With r²SCAN+rVV10, we obtain for the Nb$_4$CoAs (101) surface [P4/mcc] (7.8 Å thick layer) an E$_{surf}$ of 2.48 J/m2.